Simulation summary

Formula	System	Theory	Remark	Out-of-plane electric field in the film (negative if it opposes the polarization) [MV/cm]
polar Pca2_1 HfO2(001) slab between the (110) faces of two molybdenum electrodes shorted together	abrupt single-domain model, 10 cation planes across the film, bcc Mo lattice-matched to the film by strain, cubic fluorite as the polarization reference	LDA on r2SCAN+rVV10 geometries	not checked against measurements	1.9
a shorted capacitor of wurtzite Al0.67Sc0.33N (0001) between Mo(110) electrodes	8 cation planes thick, ordered alloy with zigzag chains of the rarer cation, bcc Mo strained to fit the film, single domain, with Mg in place of all the outermost cations at its top interface, polarized toward the top interface	RPBE on r2SCAN+rVV10 geometries	not checked against measurements; an interface reacted	1.2
shorted FeCAP made of (001)-oriented Pca21 Hf0.5Zr0.5O2 and (111)-oriented, nitrogen-terminated VN electrodes	cation-ordered monodomain film of 8 cation layers, rocksalt VN electrodes strained to the film lattice, sharp interfaces, P relative to cubic fluorite	r2SCAN+rVV10	not checked against measurements; an electrode reconstructed; sensitive to spin	8.7
shorted FeCAP made of (001)-oriented Pca21 Hf0.5Zr0.5O2 and (100)-oriented, oxygen-terminated IrO2 electrodes	8 cation planes thick, ordered alloy, rutile IrO2 strained to fit the film, abrupt single-domain model, polarization counted from cubic fluorite, with 1 O removed for each outermost cation at its top interface, polarized away from the top interface	LDA on r2SCAN+rVV10 geometries	not checked against measurements; an electrode reconstructed	-4.9
shorted parallel-plate capacitor made of (0001)-oriented WZ Zn0.67Mg0.33O and (001)-oriented, nickel-terminated NiAl electrodes	film thickness: 8 cation planes, alloy order: zigzag minority-cation chains, electrodes: CsCl-type NiAl strained to the film, interfaces: abrupt, single domain	LDA on r2SCAN+rVV10 geometries	not checked against measurements; a band edge is near the Fermi level in r2SCAN+rVV10, so carriers may spill into the film	2.1
shorted FeCAP made of (001)-oriented Pca21 Hf0.5Zr0.5O2 and (111)-oriented, titanium-terminated TiN electrodes	ordered alloy slab spanning 8 cation planes, NaCl-structure TiN constrained to the film's in-plane lattice, one domain, abrupt interfaces, 1/2 extra nitrogen per outermost cation at the top interface, P referenced to cubic fluorite and pointing at that interface	r2SCAN+rVV10	not checked against measurements; a band edge is near the Fermi level in r2SCAN+rVV10, so carriers may spill into the film	-3.4
Pt(111)/Pca2_1-Hf0.5Zr0.5O2(111)/Pt(111) junction in short circuit	single-domain ordered-alloy film of 10 cation layers, abrupt interfaces, fcc-Pt coherently strained to the film, cubic fluorite as the polarization reference	RPBE on r2SCAN+rVV10 geometries	not checked against measurements; an electrode reconstructed	-0.1
polar Pca2_1 Hf0.5Zr0.5O2(001) slab between the (110) faces of two tungsten electrodes shorted together	8 cation planes thick, ordered alloy, bcc W strained to fit the film, abrupt single-domain model, polarization counted from cubic fluorite, with Zr in place of all the outermost cations at its top interface, polarized away from the top interface	LDA on r2SCAN+rVV10 geometries	not checked against measurements	2.3